orthorhombic perovskite zinc metagermanate, arsenic atom occupying a zinc lattice site, on 1 of 8 sublattice sites by PET-OMAD-S (machine-learned potential) => substitution energy 2.46 eV
Mo₃S₂SeTe₃ in Cm by rVV10 => volume 22.9 Å³/atom
ordered SrTe₀.₅S₀.₅ in P4/mmm by DFT-PBEsol => calculated band gap 1.75 eV
TiHf2NbC4 in R3m by PET-OMAD-S (machine-learned potential) => lowest optical phonon at the zone centre (negative if imaginary) 107.7 cm⁻¹
bismuth sulphide in R3̄c, (0001)-oriented surface, thickness t = 12.4 Å by DFT-PBEsol => surface energy 0.38 J/m2
CoIr₃Ru in C2/m by SevenNet-0 (machine-learned potential) => lowest optical phonon at the zone centre (negative if imaginary) 50.93 cm⁻¹
Ag₂Pd₉Fe in P4/mmm, neutral silver antisite on the palladium site (site 1 of 4), calculated in a cell of 24 atoms by MS0 => density of states within about 0.4 eV of the Fermi level 0.776 states/eV per atom, spin polarisation near the Fermi level -25.26 %, net spin moment of the cell 11.29 μB, largest spin moment on one atom 3.462 μB
Ag₂Pt in P2/m by DFT-r2SCAN => volume 16.5 Å³/atom